First-principles data

With r²SCAN, we obtain for Ti₄MoRu₃ (P4/mmm) a closest Ti–Ru contact distance of 2.65 Å and a closest Ti–Mo contact distance of 2.71 Å. Calculations on LaAsS₃ (Pna2₁) with r²SCAN yield a closest As–S contact distance of 2.27 Å and a closest La–S contact distance of 2.86 Å. With r²SCAN, we obtain for Mg₃In₄Ga (C2/m) a closest Mg–Ga contact distance of 2.80 Å, a closest In–Ga contact distance of 2.95 Å, a distance between nearest indium atoms of 3.07 Å and a closest Mg–In contact distance of 3.09 Å. Calculations on MgPd3Pt2 (P21/m) with r²SCAN yield a closest Mg–Pd contact distance of 2.73 Å, a closest Mg–Pt contact distance of 2.73 Å and a closest Pd–Pt contact distance of 2.74 Å. With r²SCAN+rVV10, we obtain for K₃PaV₂Se₆ (C2/m) a closest V–Se contact distance of 2.68 Å, a closest Pa–Se contact distance of 2.79 Å and a closest K–Se contact distance of 3.18 Å. With r²SCAN, we obtain for Zr4RhSi (I422) a closest Rh–Si contact distance of 2.69 Å and a closest Zr–Rh contact distance of 2.82 Å. With r²SCAN+rVV10, we obtain for C₉H₆IN (P2₁/c) a closest C–H contact distance of 1.08 Å, a closest C–N contact distance of 1.31 Å, a distance between nearest carbon atoms of 1.37 Å and a closest C–I contact distance of 2.11 Å. With r²SCAN+U, we obtain for LiGdCu₂F₈ (I422) a closest Cu–F contact distance of 1.90 Å, a closest Gd–F contact distance of 2.30 Å and a closest Li–F contact distance of 2.30 Å. Calculations on Sr₃RhBi₃ (C2/m) with r²SCAN+rVV10 yield a closest Rh–Bi contact distance of 2.68 Å, a distance between nearest bismuth atoms of 3.04 Å and a closest Sr–Bi contact distance of 3.31 Å. With r²SCAN, we obtain for NaSc(HPO₄)₂ (Cc) a closest H–O contact distance of 0.97 Å, a closest P–O contact distance of 1.51 Å, a closest Sc–O contact distance of 2.00 Å and a closest Na–O contact distance of 2.33 Å. Calculations on Li₂BaHfS₄ (I4̄2m) with r²SCAN yield a closest Hf–S contact distance of 2.39 Å, a closest Li–S contact distance of 2.54 Å and a closest Ba–S contact distance of 3.19 Å. Calculations on La₂Pt (Pnma) with r²SCAN yield a closest La–Pt contact distance of 2.87 Å.